Calculated properties

Ru(0001) (clean surface), C atom (bonded to 3 C) of intact adsorbed Pt(MeCp)Me3, areal coverage of 0.99 per square nanometer; PBEsol ΔSCF on r2SCAN+rVV10 geometries (remark: not checked against measurements; partly dissociated, with a bond stretched by over 18%; at best metastable, as a reacted form is lower); core-level C 1s binding-energy shift (relative to C bonded to 3 C and Pt in gaseous Pt(MeCp)Me3, after adding the adsorbate-free surface's work function) -1.32 eV
C in Fd-3m, interstitial N at the 30° Shockley partial, Burgers vector 1/6⟨112⟩, line along ⟨110⟩, glide plane (111), core structure: glide set, with its core atoms paired along the line, one defect per 10.1 Å of line; r²SCAN; nearest-neighbor distance of N in bulk, q = 0 1.27 Å; net charge on the nitrogen atom from Löwdin population analysis, for the bulk defect with total charge 0 -0.24 e; m_Hirshfeld(N) in the bulk, q = 0 0.06 Bohr magnetons; relaxation volume Ω_rel in the bulk for charge state 0 10.1 Å3
gaseous SiH3(hfac), name: (hexafluoroacetylacetonato)silane; G0W0@ωB97X-D3(BJ)//ωB97X-D3(BJ); binding energy of occupied level 1, counted from the highest, with levels of like energy grouped 10.7 eV; binding energy of occupied level 2, counted from the highest, with levels of like energy grouped 11.2 eV; binding energy of occupied level 3, counted from the highest, with levels of like energy grouped 12.3 eV; binding energy of occupied level 4, counted from the highest, with levels of like energy grouped 13.2 eV; binding energy of occupied level 5, counted from the highest, with levels of like energy grouped 13.8 eV; binding energy of occupied level 6, counted from the highest, with levels of like energy grouped 14.9 eV
α-quartz SiO2(10-10) at 7.6 vicinal silanol groups/nm², etch step (*O)SiF3 + H2O(g) → *OH + SiF3(OH)(g) (H2O breaking the last Si-O back bond; once the site has reacted with 2 HF), lateral cell size: 1.31 nm²; r2SCAN+rVV10 (remark: this method missed its lab check on barriers); energy barrier from the adsorbed reactants to the transition state 1.28 eV; barrier height relative to the separated reactants 0.52 eV; E_a,rev (from adsorbed products) 1.16 eV